DFT results

Compound	Case	Method	Remark	Result
V_N + S near the Al2O3/GaN(0001) interface	interface 1 (Al2O3 on Ga-polar GaN(0001)), 1.5 Å into the GaN	HSE06	one site in one model; one charge is only metastable; its depth differs with its charge; this method missed its lab check	transition level above valence band of GaN (+1/-1) 4.06 eV
N vacancy close to the GaN(0001)/HfO2 interface	interface 1 (HfO2 on Ga-polar GaN(0001)), 1.5 Å into the GaN	TASK	one site in one model; the defect moves or rebonds away from this site; includes a wider rearrangement of the stack; the same calculation in HSE06 missed its lab check	transition level above valence band of GaN (+3/+1) 1.14 eV
H interstitial near Si3N4 on both polar faces of GaN	GaN side of interface 1 ((0001) Ga face, adjoining Si3N4), distance 3.7 Å, bonded neighbors 1 N for charge +1 and 2 Ga for charge -1	r2SCAN	one site in one model; one charge is only metastable; the H stays a proton, with its electrons on the stack's own atoms; the same calculation in HSE06 missed its lab check	transition level above valence band of GaN (+1/0) 2.61 eV
Ge_Ga substituent at a Ga dangling-bond site with three N back-bonds near the SiO2/polar-GaN interfaces	interface 1 (SiO2 on Ga-polar GaN(0001)), 0.6 Å into the GaN	HISS	one site in one model; a metastable level in HSE06; the carrier is trapped on other atoms nearby; the same calculation in HSE06 missed its lab check	transition level above valence band of GaN (0/-1) 3.97 eV
V_Ga + H near the Al2SiO5/GaN(0001) interface	interface 1 (Al2SiO5 on Ga-polar GaN(0001)), 3.5 Å into the GaN	r2SCAN	one site in one model; a metastable level in HSE06; the defect moves or rebonds away from this site; includes a wider rearrangement of the stack; a broken-symmetry spin state; the same calculation in HSE06 missed its lab check	transition level above valence band of GaN (+2/+1) 1.92 eV
Al vacancy near the pseudomorphic Al0.5Ga0.5N/GaN(0001) interface	4.1 Å from interface 1 toward the Al0.5Ga0.5N interior, Ga-face ((0001)) GaN abutting Al0.5Ga0.5N, 4 N neighbour shell	r2SCAN	one site in one model; the defect moves or rebonds away from this site; not converged with the cell's size; the same calculation in HSE06 missed its lab check	transition level above valence band of GaN (+3/0) 0.10 eV
Al vacancy near the pseudomorphic Al0.25Ga0.75N/GaN(0001) interface	d = 3.5 Å into Al0.25Ga0.75N from interface 2, (000-1) N-face of GaN abutting Al0.25Ga0.75N, NN: 4 N	HSE06	one site in one model; a metastable level; the defect moves or rebonds away from this site; a broken-symmetry spin state; this method missed its lab check	transition level above valence band of GaN (+2/+1) 0.96 eV; transition level below conduction band of GaN (+2/+1) 2.25 eV; transition level above valence band of Al0.25Ga0.75N (+2/+1) 1.21 eV; transition level below conduction band of Al0.25Ga0.75N (+2/+1) 2.51 eV